Task: estimate the r²SCAN+U result for Fe2AgF8 (C2/m).
Answer: mean spins with what they induce (Ag) 1 μB and mean spins with what they induce (Fe) 5 μB